DFT results

| compound | symmetry | case | functional | remark | formation energy [eV/atom] |
|---|---|---|---|---|---|
| F6TiTl2 | P-3m1 | - | PET-MAD-S 1.6 (machine-learned potential) | - | -3.04 |
| ordered Sn0.125Si0.375Ge0.5 | P-43m | - | DFT (PBEsol) | - | 0.05 |
| GePd2Pt2Si3 | Pm | - | PET-OMat-S (machine-learned potential) | - | -0.56 |
| Al2BN3 | Amm2 | - | rev-vdW-DF2 | - | -1.09 |
| Co2HgTi | Fm-3m | - | DFT (PBE) | - | -0.01 |
| BiSbSeTe2 | R3m | 2D slab, 1L nanosheet | PBEsol+D3(BJ)+SOC | doubtful: it includes the strain energy of another functional's geometry | -0.06 |
| ordered AlP0.5As0.5 | R3m | - | revTPSS | doubtful: it includes the strain energy of another functional's geometry | -0.51 |
| Pt3Si2 | Cmcm | - | PW91 | doubtful: it includes the strain energy of another functional's geometry | -0.62 |
| AsBr3Ca3 | Pm-3m | - | LAK | - | -2.10 |
| ordered Si0.75Ge2.25N4 | P1 | - | DFT (PBE) | doubtful | -0.31 |
| ordered Hf0.75Zr0.25S2 | P2/m | - | rev-vdW-DF2 | - | -1.81 |
| Al5GaN5P | Cm | - | r2SCAN meta-GGA | doubtful: it includes the strain energy of another functional's geometry | -1.14 |